Calculated properties

## CuNaS (Pnma), in the AgCuS lattice
PBEsol results
average electron effective mass: 0.11 m_e

## InNi4Sn3 (Cm)
SG4 results
near-Fermi-level density of states (DOS, window half-width ≈ 0.2 eV): 0.493 states/eV per atom

## H4SnNI3 (R3)
r²SCAN results
direction-averaged hole mass mh (harmonic mean): 0.346 m_e

## orthorhombic LaO4Ta, uniaxial [100] strain of +1.5%
HSE06 results
computed band gap: 4.71 eV

## anatase O2Ti (I41/amd)
HSE06 results
absorption edge at α = 10 μm⁻¹: 4.218 eV
real part of the complex refractive index at 589 nm: 2.265
Im(ñ) at 589 nm: 0.000
real part of the complex refractive index at 193 nm: 2.243
experiment: refractive index = 2.524 (anatase, at 589 nm, mean of principal indices)

## AgCo2Ru2 (I4mm)
rVV10 results
near-Fermi-level density of states (DOS, window half-width ≈ 0.2 eV): 1.289 states/eV per atom
spin polarization near EF: 5.30 %
largest single-site spin moment (m_max): 0.700 Bohr magnetons

## Mo3VS2Se6 (Pm)
rev-vdW-DF2 results
computed band gap: 0.00 eV

## AgMn2 (I4/mmm)
MACE-MPA-0 (machine-learned potential) results
remark: not the ground state
K0: 79 GPa